compound & space group & system & expt. & functional & bulk modulus [GPa] \\
\hline
XeN2O4F2 & P-1 & - & - & HSE06+D3(BJ) & 8 \\
Nb2TiGeC4 & P3m1 & on the lattice of Nb2TiSiC4 & - & PBEsol & 205 \\
Pd4AgAu2 & C2/m & - & - & PET-OMat-S (machine-learned potential) & 143 \\
hcp tin & P63/mmc & - & Sn (I41/amd): bulk modulus 52.9 GPa & GFN1-xTB (tight binding) & 185 \\